Simulation summary

Compound	Symmetry	Theory	Remark	Energy relative to the composition-weighted average of NaCl and CsCl in their Fm$\bar{3}$m forms [meV per atom]
ordered Cs$_{0.75}$Na$_{0.25}$Cl	No. 221	DFT (PBEsol)	doubtful: the cell and its end members may not have kept one structure	90.82
CsNaCl2	P4/mmm	r2SCAN+D3(BJ)	doubtful: it includes the strain energy of another functional's geometry	194.4